[HSE06//r2SCAN+rVV10] HCl-adsorbed bixbyite Y2O3(111) (6.2 HCl/nm², initially bare), removal of one surface atom as YCl3(g), 1.94 nm² cell (remark: not checked against measurements; a rebuilt layer, which a real surface needn't reach; an upper bound): energy cost of removal at the easiest site found, with any ligands abstracted from the surface = 5.02 eV
[LAK on r2SCAN geometries] amorphous mixed oxide of indium, gallium and zinc in the atomic proportions 10:1:1, In atom (with a share of the trapped electrons; neighbours O at 2.13, 2.15, 2.18 and 2.59 Å; nearest metal In at 2.91 Å; 4.44 Å from the defect) at interstitial H (charge -1; as a hydroxyl; nearest metals Ga at 2.4 Å, In at 2.4 Å, Zn at 2.6 Å, In at 2.8 Å and In at 3.1 Å) (remark: such values missed their lab check, which had only other elements; a learned potential made the glass; metals trap two of the electrons, and in HSE06 such forms are almost never as stable as charge +1; includes a lasting rearrangement of the glass): ¹¹⁵In quadrupolar coupling constant C_Q = -267 MHz, asymmetry parameter η of the electric field gradient tensor = 0.32
[HSE06 on r2SCAN geometries] amorphous In-Zn mixed oxide with a molar In-to-Zn ratio of 1:3, Zn atom (bonded to 4 O; 3.63 Å from the defect) at an O vacancy holding one H (charge +1; as H on metal; the missing O was bonded to 3 In and 1 Zn; nearest metals Zn at 2.0 Å, In at 2.1 Å, In at 2.2 Å, In at 2.7 Å and Zn at 2.8 Å) (remark: such values missed their lab check; a learned potential made the glass): ⁶⁷Zn quadrupole coupling C_Q (eQV_zz/h) = 15.9 MHz
[r2SCAN+rVV10//rev-vdW-DF2] elementary step Ir(C2H5)F5* → Ir(C2H4)F5* + H* at the Al/Ir-terminated (110) surface of IrAl (remark: the same calculation in rev-vdW-DF2 missed its lab check; the path may rise further; only an estimate, as no saddle converged; further bonds break past the saddle): transition-state energy relative to the adsorbed reactant = 0.08 eV
[transition-state theory on r2SCAN+rVV10] a-TiO2, reaction Ti-O + NH3 → Ti-NH2 + H-O of one molecule with one Ti-O bond, at one 1.82 Å bond picked as typical, with the attacked Ti bonded to 5 O, and the leaving O to 2 Ti at an angle of 146° to the bond (remark: not checked against measurements; a learned potential made the glass; other bonds change too; may be several orders of magnitude too high; the search is unsure in glasses with a metal; the attacked bond doesn't fully break; no tunnelling or back reaction): log10 rate coefficient (s⁻¹, molecule already at the bond, 25 °C) = -3.5, log10 of the reaction rate per bond in s⁻¹ at 25 °C, in equilibrium with the gas at 1 bar = -31.7
[LAK on r2SCAN geometries] amorphous In-Ga mixed oxide with a molar In-to-Ga ratio of 3:1, O atom (bonded to 3 In and 1 Ga; 2.71 Å from the defect) at interstitial H (charge +1; as a hydroxyl; nearest metals In at 2.5 Å, In at 2.7 Å, In at 2.7 Å, Ga at 2.8 Å and Ga at 2.9 Å) (remark: such values missed their lab check; a learned potential made the glass; includes a lasting rearrangement of the glass): NQCC C_Q for ¹⁷O = -2.30 MHz
[r2SCAN with HSE06 band edges + a polaron self-interaction correction] Si2ON2 in Cmc21, Zn on Si's site, in the growth that favours it most, with chemical potentials relative to the elements of -0.1 eV for Zn and -1.69 eV for Si (remark: not checked against measurements): defect formation energy at the valence band maximum (q = -1) = 6.92 eV
[r2SCAN+rVV10] H2O on clean C54-TiSi2(001), coverage 0.64 per nm², intact (remark: the thin slab distorts; the surface is metastable, as it has a lower form): shortest bond length between an O atom of the adsorbate and an Ti atom of the surface = 2.20 Å, largest change in d(O–H) from the free to the adsorbed molecule = 0.009 Å
[r2SCAN+rVV10] (111)-oriented silicon with H termination (1 H per surface Si), reaction Si-H* + MgCp2 → Si-Mg(C5H5)* + CpH (ligand exchange on a hydrogen-ended surface), 1.15 nm² cell: TS bond length of the new H-C bond = 1.38 Å, TS bond length of the new Mg-Si bond = 3.14 Å, TS bond length of the scissile Si-H bond = 1.92 Å, Mg-C distance at the transition state (a bond that the reaction breaks, shortest of 5) = 2.42 Å, Mg-C distance at the transition state (a bond that the reaction breaks, longest of 5) = 2.57 Å, lower limit for the imaginary reaction-coordinate frequency of the activated complex = 806 cm^-1
[PBEsol on HSE06 geometries] o-Hf0.5Zr0.5O2(100) on a-SiO2, interstitial H (charge -1; 3.4 Å into the orthorhombic Hf0.5Zr0.5O2 from the interface; nearest its centre are H at 0.0 Å, Zr at 2.0 Å and Hf at 2.0 Å) in a stack (remark: atoms' shifts narrowly missed their lab check; one small model of the interface; the alloy is an ordered stand-in): defect-induced initial-state Hf 4f core-level shift for one atom 3.3 Å from the defect center = -0.08 eV, defect-induced initial-state O 1s core-level shift for one atom 3.5 Å from the defect center = -0.27 eV, defect-induced initial-state O 1s core-level shift for one atom 3.7 Å from the defect center = -0.35 eV
[r2SCAN meta-GGA] Ge (germanium), (H_{i} + C_{Ge}) complex, at the measured lattice, charge -1, C3v symmetry, local vibrational mode: the 3rd highest of 4, 2-fold degenerate: ω_harm = 573 cm^-1, harmonic wavenumber for a supercell of 64 lattice sites with single-k-point sampling = 587 cm^-1, ω_harm (defect H → D) = 559 cm^-1, ω_harm (¹²C → ¹³C at the defect's C) = 553 cm^-1
[r2SCAN-D4//ωB97X-D3(BJ)] gas-phase dissociative ionization e⁻ + SH(NEtMe) → SH + NEtMe⁺ (rearranged) + 2 e⁻ (remark: not checked against measurements): reaction threshold energy from thermochemistry at 0 K = 7.61 eV